DFT results

At the AM05 level, the Ni<sub>Pd</sub> defect in AgPdCa<sub>4</sub> in #124 (1 in 4) shows a density of electronic states g(E) within roughly 0.4 eV on either side of the Fermi level of 0.690 states/eV per atom.
According to r2SCAN+rVV10, the (001) surface of AlFeGe in #129 (5.5 Å film) has an E<sub>vac</sub> − E<sub>F</sub> of 4.10 eV.